First-principles data

Within HSE06 ΔSCF on r²SCAN+rVV10 geometries, a C atom (in C2H6GaO3; bonded to 3 H and Ga) of the adsorbed product of the step O-GaMe2* + O3 → O-GaMe(CH2-OOOH)* (earlier: GaMe3 binds at O-H and loses Me as CH4) on OH-terminated α-cristobalite SiO2(101) bearing 4.9 single Si–OH groups per square nanometer (adsorption density 0.61 nm⁻²) (remark: its lab check passed, but had no case like this; the product may have lower forms) is found to have an EB(C 1s) (adsorbate-free surface E_vac = 0, calibrated to one experimental line) of 289.47 eV.
A C atom (bonded to 2 H, C and Si) of intact adsorbed Si(nPr)Cl3 on adsorbate-free Ru(0001) (adsorption density 0.99 nm⁻²) was studied in r²SCAN ΔSCF on r²SCAN+rVV10 geometries (remark: its lab check passed, but had no case like this; at best metastable, as a reacted form is lower), where its C 1s core-level binding energy relative to EF (calibrated against one experimental peak) equals 284.59 eV.
Within PBEsol ΔSCF on r²SCAN+rVV10 geometries, a C atom (in C6H6N; bonded to N and 2 C) of the adsorbed product of the step OH* + aniline → NHPh* + H2O on hydroxylated monoclinic HfO2(-111), with 2.3 terminal OH and 2.3 bridging OH per nm² (coverage 0.76 per nm²) (remark: its lab check passed, but had no case like this; the product may have lower forms) is found to have an EB(C 1s) (adsorbate-free surface E_vac = 0, calibrated to one experimental line) of 290.47 eV.